With r2SCAN, we obtain for the (010) face of yttrium zinc telluride (Y₂ZnTe) [Cmcm] a meta-GGA (r2SCAN) adsorption energy for *Cl of -1.50 eV. Calculations on the (110) face of LaPt₂Zn₉ intermetallic [I4₁/amd] (slab: large) with r2SCAN yield a meta-GGA (r2SCAN) adsorption energy for *Cl of -2.12 eV, a *OH adsorption energy ΔE from r2SCAN of -1.37 eV and an E_ads(Cl) − E_ads(OH) (r²SCAN) of -0.749 eV. With r2SCAN, we obtain for the (001) face of manganese germanide (Mn₁₁Ge₈) [Pnma] a meta-GGA (r2SCAN) adsorption energy for *Cl of -1.96 eV. Calculations on titanium zinc nitride (Ti₂ZnN) [Cmcm] with r2SCAN (remark: −2.52 eV on another face) yield a meta-GGA (r2SCAN) adsorption energy for *Cl of -1.869 eV. With r2SCAN, we obtain for the (130) face of titanium gallium oxide (Ti₃GaO) [Cmcm] (slab: large) a meta-GGA (r2SCAN) adsorption energy for *Cl of -2.95 eV. Calculations on the (010) surface of Y2CdTe [Cmcm] (slab: large) with r2SCAN yield a meta-GGA (r2SCAN) adsorption energy for *Cl of -1.67 eV. With r2SCAN, we obtain for the (110) face of zirconium titanium arsenide (ZrTi₃As₂) [I4mm] a meta-GGA (r2SCAN) adsorption energy for *Cl of -3.42 eV, a *OH adsorption energy ΔE from r2SCAN of -2.95 eV and an E_ads(Cl) − E_ads(OH) (r²SCAN) of -0.464 eV. Calculations on the (111) face of CaYAl₄ intermetallic [F4̄3m] (slab: large) with r2SCAN yield a meta-GGA (r2SCAN) adsorption energy for *Cl of -2.65 eV. Calculations on the (112̄) face of gadolinium ruthenium oxide (Gd₅Ru₂O₁₂) [C2/m] with r2SCAN yield a meta-GGA (r2SCAN) adsorption energy for *Cl of -0.68 eV. Calculations on the (112̄0) face of lithium copper arsenide (Li₂CuAs) [P6₃/mmc] (slab: large) with r2SCAN yield a meta-GGA (r2SCAN) adsorption energy for *Cl of -2.04 eV.